Calculated properties

With PBEsol, we obtain for La incorporated on the Y sublattice (La(Y)) (site 2 of 2) in monoclinic BiY3Te2 (C2/m, monoclinic) (1-in-15 replacement) a lattice constant a of 7.527 Å, a lattice constant b of 13.03 Å, a lattice constant c of 4.365 Å, a mean distance from the doped site to its 6 nearest neighbours of 3.171 Å and a change in volume per atom of 1.030 %.

Calculations on Bi incorporated on the Zr sublattice (Bi(Zr)) in a sheet of SnZrHfSe6 (1-in-4 replacement) with HSE06 (remark: doubtful: it includes the strain energy of another functional's geometry) yield a substitution energy of 4.46 eV.

With HSE06, we obtain for the (001) surface plane of monoclinic Cu4Ag (C2/m, monoclinic) (8.2 Å thick layer) a calculated band gap of 0.00 eV.

Experimentally, bulk Nb0.875Ti0.125 (alloy, Im-3m) has a band gap of 0 eV (a metal, no gap). Calculations on the (100) surface of TiNb7 (I4/mmm) (9.2 Å film) with HSEsol yield a calculated band gap of 0.00 eV.

With SG4, we obtain for a neutral Sr antisite on the Ca site (Sr(Ca)) in tetragonal Cu2CaSr2 (P4/mbm, tetragonal) (30-atom cell, chemical potentials of the pure elements) (remark: doubtful: it includes the strain energy of another functional's geometry) a formation energy of 0.10 eV.

Calculations on the (110) surface plane of tetragonal In4Ti5 (I4/mmm, tetragonal) (7.1 Å thick layer) with MACE-MPA-0 (machine-learned potential) yield a surface energy of 1.38 J/m².

With HSE06, we obtain for orthorhombic Hf3N4 (trihafnium tetranitride) (Pnma, orthorhombic) a formation energy of -1.73 eV per atom.

Calculations on a neutral Al antisite on the Y site (Al(Y)) in hexagonal AlPd2Y (P6_3/mmc, hexagonal) (32-atom simulation cell) with PBEsol yield a density of states within about 0.4 eV of the Fermi level of 0.516 states/eV per atom.

With HSE06, we obtain for a neutral Co-on-Fe antisite in Ta2Fe3Co (R-3m) (24-atom cell, from the pure elements) (remark: doubtful: it includes the strain energy of another functional's geometry) a formation energy of -0.20 eV.

With LDA, we obtain for AlGa3P2As2 (I4/mmm) a density of states within about 0.4 eV of the Fermi level of 0.472 states/eV per atom.

With r2SCAN, we obtain for a neutral vacant Sn site (Va(Sn)) in orthorhombic dicadmium stannate (28-atom cell, chemical potentials of the pure elements) a formation energy of 11.40 eV.

With r2SCAN+SOC, we obtain for a neutral vacant Sr site (Va(Sr)) in orthorhombic In3Sr2 (Fdd2, orthorhombic) (In-rich limit, 30-atom supercell) (remark: doubtful: it includes the strain energy of another functional's geometry) a formation energy of 1.20 eV.

Calculations on a neutral vacant Al site (Va(Al)) (site 3 of 3) in tetragonal Al3Rh4Ti (P4/mmm, tetragonal) (32-atom cell, chemical potentials of the pure elements) with PBEsol yield a formation energy of 2.12 eV.

Calculations on orthorhombic BiNi4Hf4Sb3 (Fmm2, orthorhombic) with rVV10 yield a volume of 21.9 Å³ per atom.

Calculations on Pd incorporated on the Rh sublattice (Pd(Rh)) (site 2 of 3) in orthorhombic GaRh4La2As3 (C222, orthorhombic) (1-in-12 replacement) with r2SCAN+SOC yield a density of states within about 0.4 eV of the Fermi level of 0.611 states/eV per atom.

With optB88-vdW, we obtain for CsCdAs3O6 (R3) a calculated widest gap near the Fermi level of 2.505 eV and a calculated gap between filled and empty levels of 2.505 eV.

With r2SCAN, we obtain for the (110) surface plane of cubic IrNbTaTi (F-43m, cubic) (13.4 Å thick layer) a density of states within about 0.2 eV of the Fermi level of 0.836 states/eV per atom.

With HSE03, we obtain for the (110) surface plane of tetragonal BiNbZr2 (P4/mmm, tetragonal) (7.8 Å thick layer) a calculated band gap of 0.00 eV.

Calculations on MgZn2Se2S (Cm) with r2SCAN yield a volume of 22.7 Å³ per atom.

Calculations on the (110) surface plane of tetragonal Cr5V4 (I4/mmm, tetragonal) (12.2 Å thick layer) with HSEsol yield a work function of 5.02 eV.

Calculations on Ag3Cu7 (Pmmm) with PBEsol (remark: without LO-TO splitting) yield a highest zone-center phonon frequency of 249 cm⁻¹.

Calculations on the (110) surface plane of tetragonal CoMn4Ti5 (P4/mmm, tetragonal) (6.2 Å thick layer) with r2SCAN+rVV10 (remark: doubtful) yield a net magnetic moment of 0.69 μB per atom.

Calculations on the (10-10) surface of Na2ThF6 (P321) (10.4 Å film) with HSE06 yield a surface energy of 0.24 J/m².

Calculations on the (111) surface plane of cubic diamond (carbon) (film thickness: 8.2 Å, termination: H) with HSE06 yield an ionization potential of 4.18 eV.

With BEEF-vdW, we obtain for Pt incorporated on the Au sublattice (Pt(Au)) (site 4 of 4) in trigonal Sn3In3Au4 (P3m1, trigonal) (Pt doping level: 8.33%) a density of states within about 0.4 eV of the Fermi level of 0.408 states/eV per atom.

With HSE06, we obtain for the (11-20) surface plane of trigonal BiCdCsBr6 (P312, trigonal) (14.5 Å thick layer) an electron affinity of 3.36 eV.

With LDA, we obtain for tetragonal TiZrMg2 (P4mm, tetragonal) a density of states within about 0.2 eV of the Fermi level of 0.682 states/eV per atom and a mean Fermi velocity of 3.211 10⁵ m/s.

With HSE06+D3(BJ), we obtain for N incorporated on the S sublattice (N(S)) (site 2 of 4) in hexagonal W2NbTaS8 (P-6m2, hexagonal) (1-in-24 replacement) a density of states within about 0.4 eV of the Fermi level of 0.325 states/eV per atom.

Calculations on Sn incorporated on the Si sublattice (Sn(Si)) (site 2 of 2) in triclinic Pt10GeSi4 (P-1, triclinic) (1-in-8 replacement) with HSE06 (remark: doubtful: it includes the strain energy of another functional's geometry) yield a substitution energy of 0.83 eV.

Calculations on trigonal Pd2Ca6Ge (P31m, trigonal) with PBEsol yield a density of states within about 0.4 eV of the Fermi level of 0.612 states/eV per atom.

With rVV10, we obtain for an isolated sheet of monoclinic Ge2ZrF8 (C2/m, monoclinic) (1 ML) a calculated smallest direct gap of 4.815 eV.

Calculations on the (100) surface of LuPb2 (I4/mmm) (11.5 Å film) with PET-OMAD-S (machine-learned potential) yield a surface energy of 0.73 J/m².